Simulation summary

When a La-on-Al substitution paired with an Y-on-Al substitution in α-alumina (R-3c, no. 167) (charge +1, spin 1/2, about C1 symmetry, nucleus: O with 4 Al at 1.86 to 1.98 Å, 2.61 Å from the atom with the most spin) is calculated with PBEsol on HSE06 geometries, the ¹⁷O A_iso is -1.83 MHz, the ¹⁷O anisotropic HFCC A_aniso (A∥ = A_iso + 2A_aniso) is -4.97 MHz, the e²qQ/h for ¹⁷O is 2.03 MHz and the site spin magnetisation (Voronoi-cell integration) is 0.029 electrons.

We ran DD-PBE0 on HSE06 geometries on a Fe-on-Y substitution in bixbyite yttrium oxide (charge -2, spin 3/2, on the Y site with 6 O at a mean 2.28 Å, about C1 symmetry, nucleus: O with 3 Y at 2.17 to 2.23 Å, 2.84 Å from the atom with the most spin) and found that its ¹⁷O A_iso is -2.09 MHz, its ¹⁷O anisotropic HFCC A_aniso (A∥ = A_iso + 2A_aniso) is -1.25 MHz, its e²qQ/h for ¹⁷O is -0.83 MHz and its site spin magnetisation (Voronoi-cell integration) is 0.013 electrons.

We ran HSE06 on a La-on-Zr substitution paired with a N-on-O substitution in m-zirconia (charge +1, spin 1/2, on the O site with 3 Zr at a mean 2.09 Å, about C1 symmetry, nucleus: O with 1 N at 1.38 Å and 3 Zr at 2.29 to 2.33 Å, 1.38 Å from the atom with the most spin) and found that its ¹⁷O A_iso is -13.4 MHz, its ¹⁷O anisotropic HFCC A_aniso (A∥ = A_iso + 2A_aniso) is -23.6 MHz, its e²qQ/h for ¹⁷O is -11.6 MHz, its asymmetry of the EFG tensor is 0.47, its site spin magnetisation (Voronoi-cell integration) is 0.128 electrons and its s contribution to the site's PAW-sphere spin magnetisation is 0.002 electrons.

When Ti on Hf's site next to a vacancy of O in HfO2 (Pca21) (charge -2, spin 1, on the O site with 4 Hf at a mean 2.18 Å, about C1 symmetry, nucleus: O with 3 Hf at 2.03 to 2.13 Å, 3.18 Å from the atom with the most spin) is calculated with PBEsol on HSE06 geometries (remark: the electron may be partly the host's own), the ¹⁷O A_iso is -3.69 MHz, the ¹⁷O anisotropic HFCC A_aniso (A∥ = A_iso + 2A_aniso) is -0.96 MHz, the e²qQ/h for ¹⁷O is 1.31 MHz and the site spin magnetisation (Voronoi-cell integration) is 0.024 electrons.